Calculated properties

Sn$_{2}$KCsO$_{3}$ [C2, #5] by MACE-MPA-0 (machine-learned potential) -> formation energy per atom -1.55 eV atom⁻¹
HfNbTi2C4 [Pmm2] by HSE06 hybrid DFT -> formation energy per atom -0.95 eV atom⁻¹
Zn$_{4}$Cd$_{2}$S$_{3}$Se$_{3}$ [P3m1, #156] by DFT (PBEsol) -> formation energy per atom -0.65 eV atom⁻¹
Ga$_{2}$CuBa [R$\bar{3}$m, #166] by rev-vdW-DF2 (remark: doubtful: it includes the strain energy of another functional's geometry) -> formation energy per atom -0.33 eV atom⁻¹
LaKO$_{2}$ [P6$_{3}$/mmc, #194] by DFT (PBEsol) -> formation energy per atom -2.68 eV atom⁻¹
NbPt2S3Se3 [P3m1] by optB86b-vdW -> formation energy per atom -0.58 eV atom⁻¹
ZnSr$_{2}$Si [Amm2, #38] by DFT-LDA -> formation energy per atom -0.35 eV atom⁻¹
Cd$_{3}$ZnSeS$_{2}$Te [Cm, #8] by DFT (PBEsol) -> formation energy per atom -0.53 eV atom⁻¹
SnReS4 [Cm] by RPA@r2SCAN -> formation energy per atom -0.33 eV atom⁻¹
Sn$_{3}$TeSe$_{8}$ [R$\bar{3}$m, #166] by DFT-LDA (remark: doubtful: it includes the strain energy of another functional's geometry) -> formation energy per atom -0.24 eV atom⁻¹
SnZn$_{2}$In [Fm$\bar{3}$m, #225] by WC -> formation energy per atom 0.14 eV atom⁻¹
InCuCd$_{2}$Se$_{4}$ [Cm, #8] by rev-vdW-DF2 -> formation energy per atom -0.47 eV atom⁻¹
magnesium silicon nitride [Cm, #8] by BEEF-vdW -> formation energy per atom -1.03 eV atom⁻¹
HgZn7Te8 [P3m1] by r2SCAN+D4 (remark: doubtful: it includes the strain energy of another functional's geometry) -> formation energy per atom -0.49 eV atom⁻¹
Pb$_{2}$Sn$_{2}$STe$_{2}$Se [Pm, #6] by HSE06 hybrid DFT (remark: doubtful: it includes the strain energy of another functional's geometry) -> formation energy per atom -0.39 eV atom⁻¹
CrHf$_{2}$N$_{3}$ [Immm, #71] by DFT (PBEsol) -> formation energy per atom -1.41 eV atom⁻¹
AuNi$_{4}$Zr [F$\bar{4}$3m, #216] by PET-OMat-S (machine-learned potential) -> formation energy per atom -0.44 eV atom⁻¹
Ag$_{2}$Sb [Fm$\bar{3}$m, #225] by r2SCAN+D3(BJ)-ATM -> formation energy per atom 0.13 eV atom⁻¹
InLa$_{2}$Te [P4/mmm, #123] by PET-OMat-S (machine-learned potential) -> formation energy per atom -0.98 eV atom⁻¹
RuZrHf$_{2}$N$_{4}$ [P$\bar{6}$m2, #187] by r2SCAN+D3(BJ)-ATM+SOC -> formation energy per atom -1.11 eV atom⁻¹
Pt5Ag3 [Cmmm] by HSE06 hybrid DFT -> formation energy per atom 0.02 eV atom⁻¹
Ti2TaSi6 [C222] by DFT (PBEsol) -> formation energy per atom -0.65 eV atom⁻¹
CuHf$_{2}$B$_{2}$ [Cmmm, #65] by DFT-LDA (remark: doubtful: it includes the strain energy of another functional's geometry) -> formation energy per atom -0.66 eV atom⁻¹
HfWS$_{2}$Se$_{2}$ [R3m, #160] by rev-vdW-DF2 (remark: doubtful: it includes the strain energy of another functional's geometry) -> formation energy per atom -0.98 eV atom⁻¹